* unsupported (101) nanosheet comprising 8 cationic layers of orthorhombic Pca21-ZrO2, polarization along c, 1 NH2⁻ adsorbed on the positive surface and 1 H⁺ on the negative surface per 37 Å² cell: HSE06 on r2SCAN+rVV10 geometries (remark: this method missed its lab check; sensitive to the arrangement of H; the k-mesh can miss a band edge) IE from the bulk valence band edge (P⁺ face) 7.05 eV, depth of the bulk valence band maximum below the vacuum level of the negative polar face 6.80 eV
* vacuum-separated HfO2 (211) slab containing 3 cation planes and constructed from the antipolar orthorhombic structure (space group Pbca), orientation given in the axes of a 10.0 × 5.2 × 5.0 Å cell, both faces clean: one-shot HSE06 on r2SCAN+rVV10 orbitals and geometries (remark: not checked against measurements; the k-mesh can miss a band edge) mean ionization potential (IP) of the top and bottom surfaces 7.76 eV, electron affinity χ (two-surface average) 2.30 eV, calculated energy gap (counting any surface states) 5.46 eV
* free-standing (010) slab of nonpolar orthorhombic (Pbcn) Hf0.5Zr0.5O2 with 5 cation layers, indexed with a = 4.9 Å, b = 5.7 Å, c = 5.2 Å, alternating Hf/Zr layers, no adsorbates: one-shot HSE06 on r2SCAN+rVV10 orbitals and geometries (remark: not checked against measurements; the k-mesh can miss a band edge) ionisation potential referenced to the higher of the two faces' vacuum levels 8.02 eV, ionization energy of the surface with the lower vacuum level 7.80 eV, EA (higher-vacuum-level surface) 2.57 eV, E_EA on the low-vacuum-level side of the slab 2.34 eV, calculated energy gap (counting any surface states) 5.45 eV